Simulation summary

formula  system  theory  remark  0 K thermochemical threshold energy [eV]
gas-phase dissociative electron attachment e⁻ + Ir(C5Me5)(CO) → Ir(C5Me5)⁻ + CO  -  B2GP-PLYP-D3(BJ)//ωB97X-D3(BJ)  not checked against measurements; a ground state's spin is unsure  2.23
gas-phase dissociative electron attachment e⁻ + HfF3(NMe2) → HfF3⁻ + NMe2  -  CCSD(T)//ωB97X-D3(BJ)  not checked against measurements  2.84
gas-phase EI fragmentation CClI + e⁻ → [CI]⁺ + Cl + 2e⁻  -  ωB97M-V//ωB97X-D3(BJ)  -  12.01
gas-phase dissociative ionization e⁻ + InCl2(dmae) → InCl(dmae) + Cl⁺ + 2 e⁻  dmae: 2-dimethylaminoethoxo  B2GP-PLYP-D3(BJ)//ωB97X-D3(BJ)  not checked against measurements  16.91
gas-phase dissociative electron attachment e⁻ + SnMe3(iPr) → SnMe3 + iPr⁻  -  r2SCAN-D4//ωB97X-D3(BJ)  not checked against measurements  2.73
dissociative electron capture by gaseous GeOI<sub>2</sub> to give GeI<sub>2</sub> + O⁻  -  r2SCAN-D4//ωB97X-D3(BJ)  not checked against measurements  2.19
gas-phase EI fragmentation TiCl<sub>3</sub>(NCO) + e⁻ → [TiCl<sub>2</sub>(NCO)]⁺ + Cl + 2e⁻  -  B2GP-PLYP-D3(BJ)//ωB97X-D3(BJ)  not checked against measurements  12.54
gas-phase EI fragmentation SiFCl<sub>2</sub>Br + e⁻ → [SiFCl<sub>2</sub>]⁺ + Br + 2e⁻  -  r2SCAN-D4//ωB97X-D3(BJ)  not checked against measurements  12.23
gas-phase dissociative ionization e⁻ + PhOMe → C7H7O⁺ (SMILES [CH2]Oc1ccccc1) + H + 2 e⁻  parent molecule: anisole  B2GP-PLYP-D3(BJ)//ωB97X-D3(BJ)  this method's mean absolute error is over its lab check's limit  10.91
gas-phase dissociative electron attachment e⁻ + SH(NEtMe) → S(NEtMe) + H⁻  -  r2SCAN-D4//ωB97X-D3(BJ)  not checked against measurements  2.09
gas-phase dissociative ionization e⁻ + InMeI2 → InMeI⁺ + I + 2 e⁻  -  ωB97M-V//ωB97X-D3(BJ)  not checked against measurements  9.44
O⁻ formation from gaseous SOCl<sub>2</sub> by electron-induced ion-pair dissociation, leaving SCl<sub>2</sub>⁺  -  r2SCAN-D4//ωB97X-D3(BJ)  not checked against measurements  12.38